ScIrCoIn (F$\bar{4}$3m, #216), (110) surface, 8.9 Å film
functional: vdW-DF
calculated electronic band gap: 0.00 eV

Cu$_4$ZnHgGe$_2$S$_2$Se$_6$ (Cm, #8)
functional: LC-ωPBE
calculated electronic band gap: 5.47 eV

Zr$_2$Ge, (100)-oriented film, about 10 Å thick
functional: HSE
calculated electronic band gap: 0.00 eV

Ag$_2$In$_2$Sn (P4/mbm, #127), (100) surface, 16.4 Å film
functional: HSE
calculated electronic band gap: 0.00 eV

LaRu2GeP (I4mm), (100) surface, 4.1 Å film
functional: HSE
calculated electronic band gap: 0.00 eV

VGe2 (I4/mmm), (100) surface, 4.9 Å film
functional: HSEsol
calculated electronic band gap: 0.00 eV

InSnBi (P3m1, #156), (11$\bar{2}$0) surface, 3.4 Å film
functional: r²SCAN+SOC
calculated electronic band gap: 0.00 eV

Ti2MoAu (Fm-3m), (110) surface, 6.7 Å film
functional: HSE
calculated electronic band gap: 0.00 eV

Lu$_2$SnCl$_2$ (P$\bar{3}$m1, #164), nanosheet, 2 layers
functional: r²SCAN
calculated electronic band gap: 0.00 eV

Ru$_3$CoNi$_2$ (Cm, #8)
functional: HSE
calculated electronic band gap: 0.00 eV

ScVB$_4$ (P6/mmm, #191), (11$\bar{2}$0) surface, 9.1 Å film
functional: HSE12
calculated electronic band gap: 0.00 eV

Pb$_4$Hg$_4$Se$_7$S (P3m1, #156)
functional: r²SCAN
calculated electronic band gap: 0.68 eV

InHBr (C2/m), (110) surface, 12.7 Å film
functional: TM
remark: doubtful: the cells may differ in a second way, such as a distortion that only some of them made, so their differences needn't come from the stated change
calculated electronic band gap: 2.34 eV

Ti$_4$CoBi$_2$ (I4/mcm, #140), (101) surface, 4.4 Å film
functional: HSEsol
remark: doubtful
calculated electronic band gap: 0.26 eV

VMo4GeSi2 (I4/mcm), (101) surface, 10.8 Å film
functional: HSEsol
calculated electronic band gap: 0.00 eV

Pb$_3$S$_2$Se (Immm, #71), (001) surface, 12.7 Å film
functional: GGA-PBEsol
calculated electronic band gap: 0.88 eV